Computed values

Within HSE06, cubic SnS2 (space group Fd-3m) (+1.2% shear strain between [001] and [110]) is found to have a calculated direct gap Eg,dir of 2.255 eV, a strain energy of 0.387 meV per atom and a τ of 0.450 GPa. In experiments on unstrained SnS2 (CdI2 type, P-3m1), the smallest direct gap is 2.88 eV (single crystal, forbidden direct transitions, optical absorption). Within r2SCAN, orthorhombic GaAlIn2Zr4 (space group Cmmm) (+1% biaxial strain in the (001) plane) is found to have a lattice parameter along the a axis of 6.232 angstrom, a lattice parameter b of 8.690 angstrom, a cell parameter along the c axis of 12.29 angstrom, a calculated density of 6.901 g/cc, a mean nearest-neighbour (NN) spacing of 3.061 angstrom and a smallest first-neighbour distance of zirconium of 3.059 angstrom. Within AM05, A15 SnTa3 is found to have a formation enthalpy of -0.08 eV atom⁻¹. trigonal ZnO (space group P3m1) was studied in r2SCAN, where its energy at which optical absorption first reaches 10 per micrometre equals 3.030 eV, its reflectance R at λ = 589 nm equals 12.52 %, its 589 nm refractive index equals 2.039, its absorption index k at 589 nm equals 0.297, its 193 nm refractive index equals 2.011 and its absorption index k at 193 nm equals 0.400. Measurements on ZnO (zincite, P63mc) find a refractive index of 2.013 (at 589 nm). Within HSE06, hexagonal Cd12YGd3 (space group P-6m2) is found to have a calculated bandgap of 0.00 eV. Within rVV10, NpO2F2 (space group R-3m) (+3% uniaxial strain along [11-20]) is found to have a cell parameter along the c axis of 14.79 angstrom, a calculated density of 6.552 g/cc, a mean nearest-neighbour (NN) spacing of 2.028 angstrom, a smallest first-neighbour distance of oxygen of 1.773 angstrom, a longest center-to-vertex distance in the O coordination polyhedron of 1.773 angstrom and a mean lateral strain ε_lat of -0.949 %. In experiments on unstrained NpO2F2 (R-3m), the density is 6.41 g/cm³ (calculated from X-ray cell, X-ray diffraction). In experiments on unstrained NpO2F2 (UO2F2 type, R-3m), a = 4.178, c = 15.8 Å. Within PBEsol, Hf3In2 (space group R-3m) (at 0.5 GPa) is found to have an average volume per atom of 21.0 Å^3/atom. powellite (MoCaO4) was studied in LAK, where its effective mass of electrons equals 2.57 m_0. orthorhombic VS3 (space group Cmcm) (on the lattice of NbS3) was studied in rVV10, where its net magnetization equals 0.25 μB per atom. Within PBEsol, Mg2Zn3STe4 (space group R3m) is found to have an orientationally averaged effective hole mass (harmonic average) of 0.273 m_0. Within PBEsol, rhombohedral CoRhTiGe (space group R3m) is found to have an average volume per atom of 13.1 Å^3/atom. Within HSE06, monoclinic SnMo2ZrTe8 (space group P2/m) (at 4 GPa) is found to have a DOS near EF (about ±0.4 eV) of 0.360 states/eV per atom. Within r²SCAN+rVV10, As4Se2S3 (space group C2/c) (-1.2% uniaxial strain along [100]) (remark: doubtful) is found to have an orientationally averaged effective hole mass (harmonic average) of 0.455 m_0. Within HSE06+D3(BJ), HfO3 (space group Cmcm) (+0.5% biaxial strain in the (010) plane) is found to have an energy at which optical absorption first reaches 10 per micrometre of 7.984 eV, a reflectance R at λ = 589 nm of 9.588 %, a 589 nm refractive index of 1.897, an absorption index k at 589 nm of 0.000, a 193 nm refractive index of 2.184 and an absorption index k at 193 nm of 0.022. tetragonal W3Si2 (space group P4/mbm) (-1% biaxial strain in the (001) plane) was studied in PET-OMat-S (machine-learned potential), where its strain energy equals 2.018 meV per atom and its average of the two in-plane principal stresses (tension taken as positive) equals -2.384 GPa. CaAu4In2 (space group I4/mmm) (-1% biaxial strain in the (100) plane) was studied in r2SCAN, where its average volume per atom equals 20.6 Å^3/atom.